DFT results

Within r2SCAN meta-GGA, ZrNbB2 (Amm2) is found to have a 450 nm reflectance of 43 %, a 550 nm reflectance of 46 %, a 633 nm reflectance of 50 % and a 650 nm reflectance of 51 %.
Within r2SCAN meta-GGA, hexagonal BaCo2Al9 (No. 191) is found to have a 450 nm reflectance of 54 %, a 550 nm reflectance of 59 %, a 633 nm reflectance of 60 % and a 650 nm reflectance of 60 %.
hexagonal Sc2Rh12P7 (No. 174) was studied in r2SCAN meta-GGA, where its 450 nm reflectance equals 49 %, its 550 nm reflectance equals 49 %, its 633 nm reflectance equals 50 % and its 650 nm reflectance equals 50 %.
Within r2SCAN meta-GGA, orthorhombic Sr3Mg4Si4 (No. 71) is found to have a 450 nm reflectance of 59 %, a 550 nm reflectance of 53 %, a 633 nm reflectance of 49 % and a 650 nm reflectance of 49 %.
Within r2SCAN meta-GGA, Ni3Zn2Al (P-3m1) is found to have a 450 nm reflectance of 41 %, a 550 nm reflectance of 53 %, a 633 nm reflectance of 56 % and a 650 nm reflectance of 57 %.
Within r2SCAN meta-GGA, orthorhombic La2Al3Si (No. 25) is found to have a 450 nm reflectance of 45 %, a 550 nm reflectance of 46 %, a 633 nm reflectance of 52 % and a 650 nm reflectance of 54 %.
Within r2SCAN meta-GGA, tetragonal Ta2MoAu (No. 123) is found to have a 450 nm reflectance of 51 %, a 550 nm reflectance of 53 %, a 633 nm reflectance of 50 % and a 650 nm reflectance of 50 %.
Within r2SCAN meta-GGA, HfZrMoPt (P4mm) is found to have a 450 nm reflectance of 56 %, a 550 nm reflectance of 56 %, a 633 nm reflectance of 55 % and a 650 nm reflectance of 55 %.
Ac2Ni2Br (R-3m) was studied in r2SCAN+rVV10, where its 450 nm reflectance equals 40 %, its 550 nm reflectance equals 44 %, its 633 nm reflectance equals 45 % and its 650 nm reflectance equals 46 %.
Y2MnRu3 (P63/mmc) was studied in r2SCAN meta-GGA, where its 450 nm reflectance equals 58 %, its 550 nm reflectance equals 58 %, its 633 nm reflectance equals 59 % and its 650 nm reflectance equals 59 %.
rhombohedral Zr2PS (No. 160) was studied in r2SCAN meta-GGA, where its 450 nm reflectance equals 39 %, its 550 nm reflectance equals 57 %, its 633 nm reflectance equals 61 % and its 650 nm reflectance equals 61 %.
Ti4CuGa5 (P4/m) was studied in r2SCAN meta-GGA, where its 450 nm reflectance equals 49 %, its 550 nm reflectance equals 50 %, its 633 nm reflectance equals 52 % and its 650 nm reflectance equals 52 %.
tetragonal UPd2Ge2 (No. 139) was studied in r2SCAN meta-GGA, where its 450 nm reflectance equals 44 %, its 550 nm reflectance equals 47 %, its 633 nm reflectance equals 48 % and its 650 nm reflectance equals 49 %.
Y4Rh2Ag (R-3m) was studied in r2SCAN meta-GGA, where its 450 nm reflectance equals 39 %, its 550 nm reflectance equals 42 %, its 633 nm reflectance equals 56 % and its 650 nm reflectance equals 58 %.
hexagonal Y3RhIr2Sn3 (No. 189) was studied in r2SCAN meta-GGA, where its 450 nm reflectance equals 46 %, its 550 nm reflectance equals 48 %, its 633 nm reflectance equals 44 % and its 650 nm reflectance equals 44 %.
tetragonal Pd4Cu3In (No. 139) was studied in r2SCAN meta-GGA, where its 450 nm reflectance equals 55 %, its 550 nm reflectance equals 60 %, its 633 nm reflectance equals 63 % and its 650 nm reflectance equals 63 %.
Within r2SCAN meta-GGA, MgHf3Ru2 (P4/mmm) is found to have a 450 nm reflectance of 49 %, a 550 nm reflectance of 58 %, a 633 nm reflectance of 60 % and a 650 nm reflectance of 61 %.
Within r2SCAN meta-GGA, orthorhombic Rh5PdAl6 (No. 71) is found to have a 450 nm reflectance of 39 %, a 550 nm reflectance of 44 %, a 633 nm reflectance of 49 % and a 650 nm reflectance of 50 %.
Within r2SCAN meta-GGA, tetragonal Ca2NiIn8 (No. 123) is found to have a 450 nm reflectance of 72 %, a 550 nm reflectance of 75 %, a 633 nm reflectance of 75 % and a 650 nm reflectance of 76 %.
Within r2SCAN meta-GGA, cubic TiCoNiGa (No. 216) is found to have a 450 nm reflectance of 45 %, a 550 nm reflectance of 53 %, a 633 nm reflectance of 57 % and a 650 nm reflectance of 56 %.
Within r2SCAN+U, Sr3Fe2GeO9 (P-3m1) is found to have a 450 nm reflectance of 25 %, a 550 nm reflectance of 15 %, a 633 nm reflectance of 19 % and a 650 nm reflectance of 22 %.
orthorhombic Mg2ZrZn4 (No. 71) was studied in r2SCAN meta-GGA, where its 450 nm reflectance equals 60 %, its 550 nm reflectance equals 58 %, its 633 nm reflectance equals 61 % and its 650 nm reflectance equals 62 %.
tetragonal SrNi2GeP (No. 107) was studied in r2SCAN meta-GGA, where its 450 nm reflectance equals 33 %, its 550 nm reflectance equals 50 %, its 633 nm reflectance equals 58 % and its 650 nm reflectance equals 58 %.
Within r2SCAN meta-GGA, tetragonal YAuIn2 (No. 123) is found to have a 450 nm reflectance of 66 %, a 550 nm reflectance of 69 %, a 633 nm reflectance of 70 % and a 650 nm reflectance of 70 %.